DFT results

Task: estimate the r²SCAN result for Ta₅S₂ (I4/mmm).
Answer: width of the energy window where the principal components of Re ε differ in sign 0.00 eV, CIELAB chroma 7, CIE L* 78, a* -2, yellowness (b*) 7 and lowest plasma energy Ep over electric-field directions 3.14 eV

Q: What does r²SCAN give for Sc3SnN (Pm-3m)?
A: The width of the energy window where the principal components of Re ε differ in sign is 0.00 eV, the CIELAB chroma is 3, the CIE L* is 64.6, the a* is 3, the yellowness (b*) is -1 and the lowest plasma energy Ep over electric-field directions is 3.71 eV.

Task: estimate the r2SCAN+rVV10 result for Nb₂Se (P4/nmm).
Answer: width of the energy window where the principal components of Re ε differ in sign 0.00 eV, CIELAB chroma 5, CIE L* 76, a* 1, yellowness (b*) 5 and lowest plasma energy Ep over electric-field directions 2.05 eV

Task: estimate the r²SCAN result for Pr5Bi4Te (R-3m).
Answer: width of the energy window where the principal components of Re ε differ in sign 0.00 eV, CIELAB chroma 1, CIE L* 69, a* 0.00, yellowness (b*) -1 and lowest plasma energy Ep over electric-field directions 2.53 eV

Task: estimate the r2SCAN+rVV10 result for Y6CoBi2 (Imm2).
Answer: width of the energy window where the principal components of Re ε differ in sign 0.00 eV, CIELAB chroma 5, CIE L* 70, a* 5, yellowness (b*) -1 and lowest plasma energy Ep over electric-field directions 1.02 eV

Q: What does r²SCAN give for Sc₆RhTe₂ (P6̄2m)?
A: The width of the energy window where the principal components of Re ε differ in sign is 0.00 eV, the CIELAB chroma is 10, the CIE L* is 71.9, the a* is 7, the yellowness (b*) is 7 and the lowest plasma energy Ep over electric-field directions is 1.48 eV.

Task: estimate the r²SCAN result for Ti₃Tc (Immm).
Answer: width of the energy window where the principal components of Re ε differ in sign 0.00 eV, CIELAB chroma 2, CIE L* 77.5, a* 1, yellowness (b*) -2 and lowest plasma energy Ep over electric-field directions 3.56 eV

Task: estimate the r2SCAN+rVV10 result for Zr2Nb2C3 (R-3m).
Answer: width of the energy window where the principal components of Re ε differ in sign 0.00 eV, CIELAB chroma 4, CIE L* 74, a* 0.00, yellowness (b*) 4 and lowest plasma energy Ep over electric-field directions 3.51 eV

Q: What does r²SCAN give for Mn5B3 (I4/mcm)?
A: The width of the energy window where the principal components of Re ε differ in sign is 0.00 eV, the CIELAB chroma is 4, the CIE L* is 80, the a* is 0.00, the yellowness (b*) is 4 and the lowest plasma energy Ep over electric-field directions is 2.61 eV.

Q: What does r²SCAN give for Th₃In (Pm3̄m)?
A: The width of the energy window where the principal components of Re ε differ in sign is 0.00 eV, the CIELAB chroma is 0.0, the CIE L* is 88, the a* is 0.00, the yellowness (b*) is 0.0 and the lowest plasma energy Ep over electric-field directions is 4.34 eV.

Q: What does r²SCAN give for Sr₄Ir₆O₁₉ (I23)?
A: The width of the energy window where the principal components of Re ε differ in sign is 0.00 eV, the CIELAB chroma is 48, the CIE L* is 45, the a* is 48, the yellowness (b*) is 1 and the solar absorptance αs (flat surface) is 60 %.

Q: What does r²SCAN give for CsAu₃Ga₂ (Pnma)?
A: The width of the energy window where the principal components of Re ε differ in sign is 0.00 eV, the CIELAB chroma is 2.9, the CIE L* is 79, the a* is -1, the yellowness (b*) is 3 and the lowest plasma energy Ep over electric-field directions is 1.94 eV.

Task: estimate the r²SCAN result for Hf5Ge2Sb2 (Cmce).
Answer: width of the energy window where the principal components of Re ε differ in sign 0.00 eV, CIELAB chroma 4, CIE L* 72, a* 2, yellowness (b*) 3 and lowest plasma energy Ep over electric-field directions 1.89 eV

Task: estimate the r²SCAN result for Sr₃Pd₂P₃ (Cmcm).
Answer: width of the energy window where the principal components of Re ε differ in sign 0.67 eV, CIELAB chroma 1, CIE L* 65, a* 1, yellowness (b*) -1 and lowest plasma energy Ep over electric-field directions 1.07 eV

Q: What does r²SCAN give for Zr₃In (Pm3̄m)?
A: The width of the energy window where the principal components of Re ε differ in sign is 0.00 eV, the CIELAB chroma is 3, the CIE L* is 80, the a* is -2, the yellowness (b*) is 2 and the lowest plasma energy Ep over electric-field directions is 3.78 eV.

Task: estimate the r2SCAN+rVV10 result for HfMoTc (Cmcm).
Answer: width of the energy window where the principal components of Re ε differ in sign 0.00 eV, CIELAB chroma 3, CIE L* 83, a* 1, yellowness (b*) 3 and lowest plasma energy Ep over electric-field directions 3.58 eV

Q: What does r²SCAN give for Ba2Ti2O5 (P4/mmm)?
A: The width of the energy window where the principal components of Re ε differ in sign is 0.00 eV, the CIELAB chroma is 6, the CIE L* is 45, the a* is -2, the yellowness (b*) is -6 and the lowest plasma energy Ep over electric-field directions is 0.84 eV.

Q: What does r2SCAN+rVV10 give for Ti₂VTe₄ (C2/m)?
A: The width of the energy window where the principal components of Re ε differ in sign is 0.00 eV, the CIELAB chroma is 2, the CIE L* is 66, the a* is -1, the yellowness (b*) is -2 and the solar absorptance αs (flat surface) is 60 %.

Task: estimate the r²SCAN result for erbium arsenide (ErAs) (Fm3̄m).
Answer: width of the energy window where the principal components of Re ε differ in sign 0.00 eV, CIELAB chroma 2, CIE L* 66, a* 2, yellowness (b*) 1 and lowest plasma energy Ep over electric-field directions 2.03 eV

Task: estimate the r²SCAN result for Pd3Pt2 (I4/mmm).
Answer: width of the energy window where the principal components of Re ε differ in sign 0.00 eV, CIELAB chroma 4, CIE L* 89, a* 1, yellowness (b*) 4 and lowest plasma energy Ep over electric-field directions 6.48 eV

Task: estimate the r²SCAN result for PrPd3Sb2 (C2/m).
Answer: width of the energy window where the principal components of Re ε differ in sign 0.00 eV, CIELAB chroma 5, CIE L* 73, a* 0.00, yellowness (b*) 5 and lowest plasma energy Ep over electric-field directions 2.10 eV

Task: estimate the r²SCAN result for Ba₂PdGa (R3m).
Answer: width of the energy window where the principal components of Re ε differ in sign 0.00 eV, CIELAB chroma 24, CIE L* 82, a* -6, yellowness (b*) 23 and lowest plasma energy Ep over electric-field directions 2.65 eV

Task: estimate the r²SCAN result for TaCo₃Ga₂ (P3̄m1).
Answer: width of the energy window where the principal components of Re ε differ in sign 0.00 eV, CIELAB chroma 1, CIE L* 75, a* 1, yellowness (b*) -1 and lowest plasma energy Ep over electric-field directions 2.06 eV

Q: What does r²SCAN give for TaRu₆Al₅ (Cmmm)?
A: The width of the energy window where the principal components of Re ε differ in sign is 0.00 eV, the CIELAB chroma is 9, the CIE L* is 65.8, the a* is -2, the yellowness (b*) is -9 and the lowest plasma energy Ep over electric-field directions is 4.44 eV.

Q: What does r²SCAN give for Fe₄Ni (R3̄m)?
A: The width of the energy window where the principal components of Re ε differ in sign is 0.00 eV, the CIELAB chroma is 4, the CIE L* is 79, the a* is 3, the yellowness (b*) is 3 and the lowest plasma energy Ep over electric-field directions is 6.75 eV.

Q: What does r²SCAN give for Mo3Si (P42/nbc)?
A: The width of the energy window where the principal components of Re ε differ in sign is 0.00 eV, the CIELAB chroma is 3, the CIE L* is 81, the a* is 1, the yellowness (b*) is 2.9 and the lowest plasma energy Ep over electric-field directions is 1.87 eV.

Task: estimate the r2SCAN+rVV10 result for Pt₂SnBi₃ (Pm).
Answer: width of the energy window where the principal components of Re ε differ in sign 0.00 eV, CIELAB chroma 2, CIE L* 82.3, a* 0.00, yellowness (b*) -2 and lowest plasma energy Ep over electric-field directions 3.33 eV

Task: estimate the r²SCAN result for V₄Co₂N (Fd3̄m).
Answer: width of the energy window where the principal components of Re ε differ in sign 0.00 eV, CIELAB chroma 2, CIE L* 80.7, a* -1, yellowness (b*) -2 and lowest plasma energy Ep over electric-field directions 2.11 eV

Task: estimate the r2SCAN+rVV10 result for Ti₃Mo₁₃ (Amm2).
Answer: width of the energy window where the principal components of Re ε differ in sign 0.00 eV, CIELAB chroma 2, CIE L* 82, a* 1, yellowness (b*) 2 and lowest plasma energy Ep over electric-field directions 5.98 eV

Q: What does r2SCAN+rVV10 give for Y4GaTe3 (P2/c)?
A: The width of the energy window where the principal components of Re ε differ in sign is 0.00 eV, the CIELAB chroma is 7, the CIE L* is 65, the a* is 0.00, the yellowness (b*) is 7 and the lowest plasma energy Ep over electric-field directions is 2.82 eV.

Q: What does r²SCAN give for KPd2Pb2 (I4/mmm)?
A: The width of the energy window where the principal components of Re ε differ in sign is 0.00 eV, the CIELAB chroma is 7, the CIE L* is 78, the a* is -3, the yellowness (b*) is 7 and the lowest plasma energy Ep over electric-field directions is 3.80 eV.

Q: What does r²SCAN give for Hf₂Zr₃N₄ (P3̄m1)?
A: The width of the energy window where the principal components of Re ε differ in sign is 0.00 eV, the CIELAB chroma is 12, the CIE L* is 78, the a* is 2, the yellowness (b*) is 11 and the lowest plasma energy Ep over electric-field directions is 3.71 eV.